DFT results

We ran PBEsol+D3(BJ) on GaCuNa2F6 in #12 (on the lattice of Ag2CuGaF6) and found that its calculated direct band gap is 2.486 eV. We ran HSE06 on KInO2 in P-3m1 and found that its calculated direct band gap is 3.826 eV.